First-principles data

formula  symmetry  method  magnetization M [μB/atom]
Ba6 Br3 Ir1 Se2  C2/m  r2SCAN+rVV10  0.00
LaTiOSe2  C2/m  DFT (r2SCAN)  0.10
Br2 I1 O1 V1  P-1  r2SCAN+rVV10  0.00
Ba3Pd  Imm2  r2SCAN+rVV10  0.01
Au4 Ni1  C2/m  DFT (r2SCAN)  0.00
Ca4 P1 Sn1  P4/mmm  DFT (r2SCAN)  0.00
F6 K3 Na1  C2/c  DFT (r2SCAN)  0.00
Al1 Mn1 W1  I4mm  DFT (r2SCAN)  0.00